Computed values

transition-state theory on ωB97M-V//r2SCAN+rVV10 run on amorphous HfO2 with 6.7 OH per nm², reaction O-[C3H9Si]* + ZrCp(NMe2)3 → O-Zr(C5H5)(NMe2)2* + [C3H9Si]NMe2 (ZrCp(NMe2)3 = (cyclopentadienyl)tris(dimethylamido)zirconium) at a full inhibitor layer of (dimethylamino)trimethylsilane (bound by SiMe3(NMe2) + H* → SiC3H9* + C2H7N; 2.5 per nm²), 1.19 nm² cell, gas at 10 Pa (remark: not checked against measurements; a higher saddle may lie on the way; a spectator ligand has slipped on or left its metal; from a constrained structure, not a true saddle; one patch of a glass that a learned potential made; with estimated vibrations) finished: log10 of the net rate per site in s⁻¹, ignoring competing reactions (150 °C) = -28.1, log10 of the net rate per site in s⁻¹, ignoring competing reactions (250 °C) = -23.8, log10 of the net rate per site in s⁻¹, ignoring competing reactions (350 °C) = -20.8
transition-state theory on optB88-vdW//r2SCAN+rVV10 run on clean (111) surface of copper, reaction [C3H7O]* + Hf(NMe2)4 → NMe2* + [C3H7O]Hf(NMe2)3 (Hf(NMe2)4 = tetrakis(dimethylamido)hafnium) at a full inhibitor layer of isopropanol (bound by iPrOH → C3H7O* + ½ H2; 3.4 per nm²), less one molecule per cell,, 1.48 nm² slab cell, gas phase at 10 Pa (remark: not checked against measurements; from a constrained structure, not a true saddle; the products lie above the transition state; the top may be a constrained point on the way into the layer; with estimated vibrations) finished: log10 of the net rate per site in s⁻¹, ignoring competing reactions (150 °C) = -3.1, log10 of the net rate per site in s⁻¹, ignoring competing reactions (250 °C) = -3.5, log10 of the net rate per site in s⁻¹, ignoring competing reactions (350 °C) = -3.8
transition-state theory on optB88-vdW//r2SCAN+rVV10 run on amorphous SiO2 surface with an OH density of 4.1 nm⁻², reaction Mo(MeCp)(CO)2(NO) → Mo(MeCp)(CO)(NO)* + CO (Mo(MeCp)(CO)2(NO) = dicarbonyl(methylcyclopentadienyl)(nitrosyl)molybdenum) at a full inhibitor layer of (dimethylamino)trimethylsilane (bound by SiMe3(NMe2) + H* → SiC3H9* + C2H7N; 2.8 per nm²), less one molecule per cell,, 1.45 nm² slab cell, gas phase at 10 Pa (remark: not checked against measurements; an unconfirmed saddle; one patch of a glass that a learned potential made; the slab has a lower form; with estimated vibrations) finished: log10 of the net rate per site in s⁻¹, ignoring competing reactions (150 °C) = -11.8, log10 of the net rate per site in s⁻¹, ignoring competing reactions (250 °C) = -10.0, log10 of the net rate per site in s⁻¹, ignoring competing reactions (350 °C) = -8.7